Computed values

Within r2SCAN meta-GGA, Cs₄K₄TeSe₃ (I4mm, tetragonal) is found to have a bulk elastic modulus of 15 GPa.